Calculations on Li4MoCrO8 in Amm2 with MACE-MPA-0 (machine-learned potential) yield a bulk modulus of 49 GPa.

With r2SCAN meta-GGA, we obtain for Hf$_2$ZrTiO$_8$ in Cm, monoclinic (under 4 GPa pressure) a distance from O to its farthest first-shell neighbor of 2.178 angstrom and a volumetric change of -1.994 %.

With rev-vdW-DF2, we obtain for LiPdGa$_2$ in Fm$\bar{3}$m, cubic (under 5 GPa pressure) a bulk modulus of 113 GPa.

Calculations on TiNbSi4 in Amm2 with r2SCAN meta-GGA (remark: doubtful: it includes the strain energy of another functional's geometry) yield an E$_{form}$ of -0.45 eV atom⁻¹.

Calculations on NbWS3Se in P3m1 (-1.2% biaxial strain in the (0001) plane) with PBE+D3(BJ) yield a theoretical band gap of 0.00 eV.

Calculations on ordered Cd$_{0.5}$Zn$_{0.5}$S in Ima2, orthorhombic (-3% equibiaxial strain in (100)) with r2SCAN meta-GGA yield a distance from S to its farthest first-shell neighbor of 2.513 angstrom and a relative change in the (100) interplanar spacing of 3.020 %.

Calculations on cubic perovskite CaMnO$_3$ (under 2.5 GPa pressure) with DFT (PBEsol) yield a Θ$_D$ (elastic) of 744.5 K. Measurements on CaMnO3 (Pnma) at ambient pressure find a Debye temperature of 648 K (calorimetric, from fit to heat capacity near 200 K).

With rev-vdW-DF2, we obtain for V$_2$S$_2$SeTe in P3m1, trigonal an E$_{form}$ of -0.76 eV atom⁻¹.

Calculations on TiCo in P$\bar{6}$m2, hexagonal with DFT (PBE) yield an average volume per atom of 13.6 Å³/atom.

Calculations on CdHgH$_3$F in Amm2, orthorhombic with HSE06 hybrid DFT yield a theoretical band gap of 2.16 eV.

Calculations on wurtzite BeSe in P63mc with DFT (PBE) yield a bulk modulus of 75 GPa. Experiment gives BeSe (F-43m) a bulk modulus of 92.2 GPa.

Calculations on CdNiCl4 in C2/m (-2.4% uniaxial strain along [010]) with PBE0 yield a maximum spin magnetic moment on a single atom of 1.702 Bohr magnetons.

Calculations on Ba$_2$SbTaO$_6$ in P4/mmm, tetragonal with PET-OMat-S (machine-learned potential) yield a minimum optical phonon frequency ω$_{min}$ at the Γ point (imaginary modes negative) of -109.7 1/cm.

Calculations on PtNi$_3$SiGe$_3$ in Pm, monoclinic with DFT (PBE) yield a near-Fermi-level density of states (DOS, window half-width ≈ 0.2 eV) of 0.313 states/eV per atom.

Calculations on MgZnCo$_2$F$_{10}$ in C2, monoclinic with r2SCAN meta-GGA yield an E$_{form}$ of -2.58 eV atom⁻¹.

Calculations on HfSiO$_4$ in C2, monoclinic (under 4 GPa pressure) with DFT (PBEsol) yield a reciprocal of the direction-averaged inverse hole effective mass of 2.889 mₑ.